RPBE//r2SCAN+rVV10 run on otherwise chlorine-terminated Ge(001) 2x1 surface, reaction I* + H* → HI(g) (recombinative desorption) at the two atoms of one dimer (Ge-I and Sn-H), A = 2.56 nm² per surface cell (remark: not checked against measurements) finished: reaction energy to the separated products = 0.88 eV, reaction energy ΔE before by-product desorption, products adsorbed = 0.69 eV, ΔE_des of the gaseous product = 0.19 eV
optB88-vdW//rev-vdW-DF2 run on SiHCl₃* → SiHCl₂* + Cl* on CsCl-type RuSi(110), Ru/Si termination, 6.2 CO per nm² precoverage, in-plane cell area 0.97 nm² (remark: not checked against measurements; the surface itself rearranges) finished: reaction energy for separately adsorbed reactants and products = -0.56 eV
r2SCAN+rVV10//rev-vdW-DF2 run on the reaction Al(acac)* → Al* + acac* on Al/Cu-terminated θ-CuAl2(101), acac: acetylacetonate (remark: this method puts whole depositions too far uphill) finished: reaction energy for separately adsorbed reactants and products = 0.12 eV
r2SCAN+rVV10 run on Ge(100)-(2×1), with one F on each dimer atom, etch step (*Ge)2GeF2 + F(g) → (*Ge)GeF3 + *Ge• (F• breaking the Ge-Ge back bond; once the site has reacted with 1 F2), 1.28 nm² cell (remark: not checked against measurements; its electronic state is in doubt) finished: energy change from the separated reactants to the product = -3.13 eV
r2SCAN+rVV10//rev-vdW-DF2 run on reaction ZrCl₄* + AlH₃* → AlH₃Cl* + ZrCl₃* on Al-terminated D023-ZrAl₃(110) (remark: this method puts whole depositions too far uphill) finished: reaction energy for separately adsorbed reactants and products = 0.89 eV
optB88-vdW//rev-vdW-DF2 run on acac* + O* → CH₃C(O)CHC(CH₂)O* + OH* on the Rh(100) surface, acac: acetylacetonate (remark: not checked against measurements) finished: reaction energy for separately adsorbed reactants and products = -0.43 eV
rev-vdW-DF2 run on the reaction RuHCl3* + H* → RuCl3* + H2* on Al/Ru-terminated RuAl(110) (remark: this method puts whole depositions too far uphill) finished: reaction energy for separately adsorbed reactants and products = 0.66 eV
RPBE//r2SCAN+rVV10 run on bare Pt(111), reaction AlMe2(OiPr) → AlMe(OiPr)* + Me* (dissociative adsorption), 1.07 nm² cell (remark: not checked against measurements; its electronic state is in doubt) finished: energy change on going from the separated reactants to the product = -1.05 eV
r2SCAN+rVV10 run on pristine (111) facet of bixbyite-phase In₂O₃, etch step *OH + *OH → *O + H2O(g) (H2O forming from OH and a neighbouring OH; once the site has reacted with 2 HBr), simulation cell of 1.78 nm² (remark: not checked against measurements; the initial surface may have a lower form) finished: reaction energy to separated products = 2.84 eV
r2SCAN+rVV10 run on (10-10) face of AlN with no preadsorbed species, etch step CCl4(g) → CCl3 (on 2 Al) + Cl (on 1 Al), where the CCl3 is held only through its Cl, with no bond from its C to the surface (CCl4 breaking its C-Cl bond), simulation cell of 0.93 nm² (remark: not checked against measurements; a far lower form of the product probably exists) finished: E_rxn (product minus isolated reactants) = -1.45 eV
RPBE//r2SCAN+rVV10 run on H-terminated Si₀.₅Ge₀.₅(100)-(2×1) with one H per dimer atom, etch step H(g) → H (on the site's neighbour Si), with the surface's Si-Si parted (the first reaction of H• near the Ge-Si back bond of (*Ge)(*Si)(*SiH)GeH), near the site: one Si that starts bonded to Si at 2.34, Si at 2.36, Si at 2.39 and Ge at 2.40 Å, 1.22 nm² cell (remark: not checked against measurements; one random arrangement of the alloy) finished: E_rxn (product minus isolated reactants) = -0.86 eV
RPBE//r2SCAN+rVV10 run on LiF (100), ligand transfer F* + SiHCl(CH3)2 → H* + SiFCl(CH3)2, which hands H to a top Li atom (originally bonded to 5 F), surface area of 1.18 nm² per cell (remark: not checked against measurements; a surface atom is also pulled from its site; the product has a lower form) finished: energy of the separated products relative to the separated reactants = 2.70 eV, energy change on desorption of the gaseous product = -0.09 eV